DFT results

With r²SCAN+rVV10, we obtain for Na₃Sr₃GaP₄ (space group P6₃mc) a single-axis rms displacement u_rms (Na, 0 K) of 0.076 Å, a single-axis rms displacement u_rms (Sr, 0 K) of 0.045 Å, a single-axis rms displacement u_rms (Ga, 0 K) of 0.043 Å and a single-axis rms displacement u_rms (P, 0 K) of 0.054 Å.
Calculations on Sr₃YCoO₆ (space group R3̄c) with r²SCAN+U yield a single-axis rms displacement u_rms (Sr, 0 K) of 0.038 Å, a single-axis rms displacement u_rms (Y, 0 K) of 0.033 Å, a single-axis rms displacement u_rms (Co, 0 K) of 0.034 Å and a single-axis rms displacement u_rms (O, 0 K) of 0.055 Å.